First-principles data

We ran r2SCAN meta-GGA on an O atom (bonded to 3 In at 2.02 to 2.08 Å) in non-crystalline In–Ga–Zn oxide with [In]:[Ga]:[Zn] = 3:1:1 (quenched sample no. 5, free of defects) (remark: such values missed their lab check; a learned potential made the glass) and found that its ¹⁷O quadrupolar coupling constant C_Q is 4.93 MHz and its asymmetry parameter η of the electric field gradient tensor is 0.52.